Within RPBE on rescaled rev-vdW-DF2 geometries, one tin atom incorporated on the titanium sublattice of C54-type TiSi2 at 4.7 Å below the silicon-terminated (111) face (axes a < b < c) (remark: the same calculation in rev-vdW-DF2 missed its lab check on pure metals; the clean surface is partly reconstructed) is found to have a formation energy of substitutional Sn on the Ti site (relative to bulk solid α-Sn and Ti) of 4.57 eV.
substitutional Cu at a top-layer Ru site of Al/Ru-terminated RuAl(110) was studied in rev-vdW-DF2 (remark: this method missed its lab check on pure metals), where its ΔE_sub (Cu from Cu(s), Ru to Ru(s)) equals -0.42 eV and its energy change on moving the impurity to this site from an equivalent site 4.2 Å below the surface equals -0.75 eV.
the Ge_Ru defect 2.1 Å below the Ru(0001) surface was studied in r2SCAN+rVV10 on rescaled rev-vdW-DF2 geometries (remark: the same calculation in rev-vdW-DF2 missed its lab check on pure metals), where its ΔE_sub (Ge from Ge(s), Ru to Ru(s)) equals 0.05 eV and its energy change on moving the impurity to this site from an equivalent site 4.2 Å below the surface equals -0.18 eV.
the Br_Mo defect 4.4 Å below the Mo(110) surface was studied in RPBE on rescaled rev-vdW-DF2 geometries (remark: the same calculation in rev-vdW-DF2 missed its lab check on pure metals), where its formation energy of substitutional Br on the Mo site relative to HBr(g) − 1/2 H2(g) and Mo(s) equals 4.09 eV.